DFT results

When LiAlSi2C3 [P63/mmc] is calculated with DD-r2SCANH, the calculated band gap is 3.04 eV.
We ran RPA on RPBE's orbitals, for r2SCAN+rVV10's lowest face on wurtzite AlN [P63mc] and found that its surface energy γ (RPA) is 2.45 J/m2.
We ran the study of doping limits (r2SCAN, against HSE06's band edges) on In4AlAs5 [C2] and found that its p-type doping limit above the VBM is -0.44 eV and its n-type dopability limit below the conduction-band minimum (CBM) is -1.00 eV.
We ran HSE06+D3 on Cd3ZnTe4 [I-42m, No. 121] and found that its E_form is -0.48 eV/atom.
We ran r2SCAN on Tb2Tc3Ga [P63/mmc, No. 194] and found that its ρ is 10.28 g cm⁻³, its formation energy with respect to competing phases is 11 meV per atom and its DOS at the Fermi level is 0.63 per eV per atom.
We ran the study of doping limits (r2SCAN, against HSE06's band edges) on Ba3AgTeO6F [P21/m, No. 11] and found that its p-type doping limit above the VBM is -0.09 eV.
Experimentally, AlAs (F-43m) has an ionisation energy of 6 eV. We ran r2SCAN on a (100)-oriented surface of AlAs [P42/mnm, No. 136] and found that its E_vac − E_VBM is 5.75 eV.
We ran r2SCAN on LiScCo2Sn2 [P-3m1, No. 164] and found that its K0 is 50 GPa.
We ran r2SCAN on the (001) surface of Tl9GaTi3O12 [Pm] and found that its surface energy is 0.23 J/m2.
When In3AlS6 [R3, No. 146] is calculated with DD-r2SCANH with spin-orbit coupling, the calculated band gap is 2.23 eV.
We ran r2SCAN+U on La6Zn4O13 [Ima2, No. 46] and found that its E_form is -2.96 eV/atom.
When YPd2Ga [Pnma, No. 62] is calculated with r2SCAN, the total magnetic moment per atom is 0.00 μB/atom.
As measured, NbB2 (ε, hexagonal, P6/mmm) has a density of 7 g/cm³ (theoretical density). We ran PBEsol on NbB2 [P-3m1] and found that its ρ is 6.49 g cm⁻³, its formation energy with respect to competing phases is 268 meV per atom and its DOS at the Fermi level is 0.36 per eV per atom.
We ran r2SCAN on SnB3O6 [R3, No. 146] (remark: with most of the surface rearranged) and found that its elongation of the equilibrium crystal habit is 1 and its particle flatness (Wulff model) is 2.14.
We ran r2SCAN on Ce11BiO24 [P-3m1] and found that its volume per atom is 13.4 Å^3/atom.
We ran r2SCAN on Mo2Pt [P21/m, No. 11] (spin-paired calculation) and found that its volume per atom is 15.4 Å^3/atom.
We ran HSE06 on LaYCu2O2Se2 [Pmma, No. 51] and found that its volume per atom is 17.4 Å^3/atom.
We ran r2SCAN on Ta4Mo2Ni16Ge7 [I4/mmm, No. 139] and found that its K0 is 209 GPa.
We ran r2SCAN+rVV10 on KTi12Sn2Bi4Sb8 [P6/mmm, No. 191] and found that its E_form is -0.45 eV/atom.
When AgTaO3 [R-3c, No. 167] (element: O, temperature: 1200, vacancies: 2) is calculated with PET-MAD corrected by r2SCAN+U, by classical dynamics, the log₁₀ of the oxygen self-diffusion coefficient (or its upper limit) from molecular dynamics with a DFT-corrected interatomic potential at 1200 K with 2% of O sites vacant is -7.24 cm²/s, the log O-ion conductivity (or upper bound) at 1200 K with 2% O vacancies is -1.73 log₁₀ of S/cm and the activation energy for O diffusion with 2% O vacancies from MD with a DFT-corrected potential is 0.75 eV.
We ran r2SCANh on Sr23CePoTe7O48 [P-1, No. 2] and found that its calculated band gap is 3.62 eV.
We ran r2SCAN on the (111) surface of Cu3CrS4 [P-43m] and found that its surface energy is 0.48 J/m2.
We ran r2SCAN on a (010)-oriented surface of Co3SiN4 [Pmn21, No. 31] (slab: large) and found that its adsorption energy E_ads of F at the r2SCAN level is -0.42 eV.
We ran HSE06 on BiMg4Al5Te10 [P1, No. 1] and found that its calculated Eg (direct) is 2.55 eV and its calculated band-gap energy (incl. SOC) is 2.25 eV.